First-principles data

| Formula | Symmetry | System | Theory | Remark | Result |
|---|---|---|---|---|---|
| Na$_{2}$SnZrSe$_{4}$ | P2/m | - | LDA | without LO-TO splitting | highest Γ-point phonon frequency 229 cm⁻¹ |
| RhCu2Al2 | Cm | - | LDA | doubtful: it includes the strain energy of another functional's geometry | heat of formation -0.5 eV/atom |
| Ga$_{3}$B$_{2}$Sb$_{5}$ | Imm2 | - | PBEsol | without LO-TO splitting | highest Γ-point phonon frequency 540 cm⁻¹ |
| montroydite (HgO) | - | applied [100]–[001] shear of +2.25% | r2SCAN+D3(BJ) | - | lowest ω$_{opt}$(Γ) (< 0 if imaginary) 36.26 cm⁻¹ |
| Cd$_{5}$HgSe$_{4}$Te$_{2}$ | P3m1 | +3% uniaxial deformation along [11$\bar{2}$0] | HSE06 | - | calculated E$_{gap}$ 0.5 eV |
| Cu$_{3}$AuAl$_{4}$ | P4/mmm | - | MS0 | - | density of states within about 0.2 eV of the Fermi energy 0.288 states/eV per atom |
| Al$_{2}$Te$_{5}$ | Cmc2$_{1}$ | - | r2SCAN+D3(BJ) | - | lowest ω$_{opt}$(Γ) (< 0 if imaginary) 17.68 cm⁻¹ |
| HfPt$_{2}$Au | I4/mmm | under biaxial strain of +1% in the (001) plane | PET-MAD-S 1.6 (machine-learned potential) | - | lowest ω$_{opt}$(Γ) (< 0 if imaginary) 109.6 cm⁻¹ |
| PbSn$_{3}$Te$_{3}$Se | Amm2 | - | HISS | - | calculated smallest direct gap 0.323 eV |
| Sc$_{2}$AlN$_{3}$ | C2/m | applied [010]–[100] shear of +0.75% | PBEsol | - | lowest ω$_{opt}$(Γ) (< 0 if imaginary) 159.5 cm⁻¹ |
| Y$_{3}$ZrO | Pm$\bar{3}$m | - | AM05 | - | density of states within about 0.2 eV of the Fermi energy 1.255 states/eV per atom |
| In3GaAlN5 | R3m | - | r2SCAN | - | volumetric mass density 6.210 g cm⁻³; mean nearest-neighbour distance 2.007 Å; a-axis lattice constant 3.369 Å; cell parameter along the c axis 41.72 Å; average distance from the N site to its 4 nearest neighbors 2.074 Å |
| RbCdSbBr5Cl | P1 | - | PBEsol | - | bulk elastic modulus 12 GPa |
| ZrCu$_{3}$S$_{4}$ | P$\bar{4}$3m | - | PBEsol | - | aggregate compressional wave velocity V$_{P}$ 3.822 km/s; v$_{t}$ (polycrystal) 2.073 km/s; Debye temperature from elastic constants 251.9 K |
| Ba₂Cu₂STeSe | Cm | - | M06-2X | - | calculated smallest direct gap 4.171 eV |
| Ba2Pt2Zn | Immm | - | HSE06 | - | density of states within about 0.2 eV of the Fermi energy 0.486 states/eV per atom |
| WSi5C6 | P3m1 | - | PBEsol | - | c$_{33}$ 519.6 GPa; c$_{44}$ 116.1 GPa; Poisson's ratio (Voigt–Reuss–Hill average) 0.224; aggregate compressional wave velocity V$_{P}$ 9.197 km/s; v$_{t}$ (polycrystal) 5.482 km/s; Debye temperature from elastic constants 819.1 K |
| F | R-3m | at 3 GPa | r2SCAN+D3(BJ) | without LO-TO splitting | highest Γ-point phonon frequency 1034 cm⁻¹ |
| Sn3Ge2SiN8 | R3m | - | PET-OMat-S (machine-learned potential) | without LO-TO splitting | highest Γ-point phonon frequency 742 cm⁻¹ |
| V$_{2}$Ir$_{3}$Ga | P4/mmm | - | r2SCAN | - | heat of formation -0.5 eV/atom |
| FeP$_{2}$ | I4/mcm | - | PBEsol | - | density of states within about 0.2 eV of the Fermi energy 0.474 states/eV per atom |
| LaAu$_{2}$AgAl$_{2}$ | P$\bar{3}$m1 | - | PBEsol | - | lowest ω$_{opt}$(Γ) (< 0 if imaginary) 67.51 cm⁻¹; basal-plane resistivity due to electron-phonon scattering at room temperature 18.31 micro-ohm cm; ρ$_{ph}$(300 K) along c 58.64 micro-ohm cm; total EPC strength λ 0.564; electronic mean free path at room temperature 6.527 nm |
| La$_{6}$SnSiC$_{2}$ | Fm$\bar{3}$m | - | r2SCAN | - | cell volume per atom 28 Å^3/atom |
| CaRh$_{2}$GaSi | I4mm | pressurized to 10 GPa | optB88-vdW | - | density of states within about 0.2 eV of the Fermi energy 0.412 states/eV per atom |
| Ta$_{3}$W$_{2}$ | R$\bar{3}$m | - | EAM (force field) | - | cell volume per atom 17 Å^3/atom |
| TaFeIr$_{2}$ | I$\bar{4}$m2 | - | PET-OMat-S (machine-learned potential) | not the ground state | c$_{44}$ 152.4 GPa; Poisson's ratio (Voigt–Reuss–Hill average) 0.237; aggregate compressional wave velocity V$_{P}$ 4.528 km/s; v$_{t}$ (polycrystal) 2.658 km/s; Debye temperature from elastic constants 359.7 K |
| ordered Mg$_{0.5}$Zn$_{0.5}$Y | Fm$\bar{3}$m | - | PBEsol | - | cell volume per atom 24 Å^3/atom |
| WCu$_{2}$Ag | P4/mmm | - | HSE06 | - | heat of formation 0.3 eV/atom |
| WB$_{2}$ | R$\bar{3}$m | - | PET-OMat-S (machine-learned potential) | - | heat of formation -0.3 eV/atom |
| HfAuIn | Cmcm | - | r2SCAN | - | density of states within about 0.2 eV of the Fermi energy 0.368 states/eV per atom; structural energy difference relative to the F$\bar{4}$3m form 134.4 meV atom⁻¹ |
| CaAg$_{4}$P$_{2}$ | Cmmm | - | HSE06 | - | Debye temperature from elastic constants 259.9 K |
| HfIrGe | P$\bar{6}$m2 | - | MACE-MPA-0 (machine-learned potential) | - | Voigt–Reuss–Hill shear modulus 60.30 GPa; E$_{Hill}$ 162.4 GPa; c$_{11}$ 339.5 GPa; c$_{12}$ 223.6 GPa; c$_{13}$ 90.92 GPa; c$_{33}$ 208.3 GPa |